Fe13Co2Rh5 (I4/mmm) | r2SCAN meta-GGA | maximum local magnetic moment 3.20 μB | magnetization 2.17 T | spin polarization ratio at the Fermi energy (absolute value) 17 % | min(E_non-FM) − EFM 88 meV per magnetic atom